formula  system  method  r_O–H (breaking bond) [Å]  breaking-bond O-H MBO  interatomic distance R(Nb-O) of the incipient bond [Å]  BO_Mayer(Nb–O) of the forming bond  interatomic distance R(Nb-H) of the incipient bond [Å]  BO_Mayer(Nb–H) of the forming bond
transition state of the gas-phase oxidative addition NbCp(CO)3 + CH3OH → NbH(CH3O)Cp(CO)3  singlet path  ωB97X-D3(BJ)  1.47  0.21  2.19  0.56  1.80  0.45